Simulation summary

Li₁₀Sr₅Ge₄SiO₂₀ (space group P1); r2SCAN meta-GGA; average volume per atom: 11.8 A^3/atom
La₁₂CuIr₅O₃₆ (space group P-1); r2SCAN meta-GGA; calculated E_g: 0.00 eV
Pd₂Ag₃ (space group Immm); r2SCAN+rVV10; compression modulus: 143 GPa
potassium sulfide (K₂S) (space group Pnma); r2SCAN+rVV10; shear modulus μ: 9 GPa; E: 25 GPa
ZnSc4Hf(AsO4)6 (space group Cm); evGW0; calculated E_g: 6.24 eV
ZnBe4O5 (space group I-4); r2SCAN meta-GGA; magnetization M: 0.00 μ_B/atom
Sc₃TaC₃ (space group I4₁32); r2SCAN+rVV10; energy above the convex hull of competing phases: -11 meV per atom; electronic density of states at the Fermi level N(E_F): 0.30 per eV per atom
(10-17)-oriented ScTiN surface (space group R-3m); r2SCAN meta-GGA; vacuum work function: 3.18 eV
Sr₂Ag₂SeSF₂ (space group P4/nmm); r2SCAN+rVV10; average volume per atom: 19.1 A^3/atom
Sc₃Ti₆N₈ (space group P-31m); r2SCAN meta-GGA; average volume per atom: 10.6 A^3/atom
LiMg₂AlTe₄ (space group I-42m); r2SCAN+rVV10; mass density: 3.89 g/cc; energy above the convex hull of competing phases: 4 meV per atom; cohesive energy E_c: 3.30 eV atom⁻¹
Sr₂MgTeO₆ (space group R-3); r2SCAN meta-GGA; calculated E_g: 3.55 eV